CuGaO2 doped to 10^20.55 cm⁻³ with magnesium and prepared at a growth temperature of 570 °C, a copper share of 1 and an anion share of 0.7 | Our DFT code (r²SCAN) (remark: an upper limit) | log10 of the compensating charge density in cm⁻³ 12
+0.39%-strained InP with magnesium doping of 1×10¹³ cm⁻³ | VASP (r²SCAN) (remark: the next with an even envelope) | energy difference between the ground state and the next level 17.8 meV
cadmium thiogallate (CdGa2S4) | PBEsol | crystal density 4.06 g/cm^3 [experiment: density 4.03 g/cm³ (defect chalcopyrite)]
cubic Ac3La (space group Pm-3m), (110) face | PBE | vacuum work function 2.90 eV